When Co-site Au in NpCo2 (space group Fd-3m) (substituted fraction x = 1/16) is calculated with DFT-PBEsol (remark: doubtful), the ΔE_sub is 0.86 eV. When a neutral Ba vacancy in BaPtAl2 (space group Cmcm) (32-atom simulation cell, with respect to the elemental phases) is calculated with DFT-HSE06 (remark: doubtful: it includes the strain energy of another functional's geometry), the defect formation energy is 2.38 eV. When Hf-site Ti in HfCuSn (space group P4/nmm) (substituted fraction x = 1/8) is calculated with DFT-PBEsol, the unit-cell edge length a is 3.962 Å, the cell parameter along the c axis is 6.899 Å, the doped-site bond distance d_avg, averaged over the 9 nearest neighbours is 2.960 Å and the volume change per atom is -0.739 %. When a neutral Cu antisite on the Sb site (4-fold site) in LaCuPdSb2 (space group P4/nmm) (40-site supercell) is calculated with r2SCAN+D3(BJ), the D(E) averaged from about 0.4 eV below to about 0.4 eV above E_F is 0.395 states/eV per atom. When VPd11 (space group Cmmm) is calculated with MEAM (force field), the mean atomic volume is 14.6 Å³ per atom. When a neutral Ni antisite on the Cu site in Ni4CuAl3 (space group P4/mmm) (32-atom simulation cell, with respect to the elemental phases) is calculated with MS0 (remark: doubtful: it includes the strain energy of another functional's geometry), the defect formation energy is 0.24 eV. We ran r2SCAN+SOC on the (001) face of BaMg2Au (space group Cmcm) (t_film = 12.6 Å) (remark: doubtful: it includes the strain energy of another functional's geometry) and found that its specific surface energy is 0.69 J m⁻². We ran DFT (LDA) on Ge substituting for As (site 2 of 4) in Mn4As6S3 (space group R3m) (1 in 12) and found that its D(E) averaged from about 0.4 eV below to about 0.4 eV above E_F is 0.489 states/eV per atom.